## hydroxylated (-111) surface of monoclinic HfO₂ with 2.3 terminal and 2.3 bridging OH groups per nm², O atom (in C8H19N2OW; bonded to H and W, and to Hf of the surface) of the adsorbed product of the step O-W(NtBu)2(NMe2)* + H2O → O-W(NtBu)2(OH)* + HNMe2 (earlier: W(NtBu)2(NMe2)2 binds at O-H and loses NMe2 as HNMe2), coverage 0.76 × 10¹⁴ cm⁻²
HSE06 ΔSCF on r²SCAN+rVV10 geometries results
remark: its lab check passed, but had no case like this; the product may have lower forms
O 1s binding energy (referenced to the vacuum level of the adsorbate-free surface, calibrated to one measured line): 537.58 eV
O 1s core-level shift with respect to the substrate line: 2.38 eV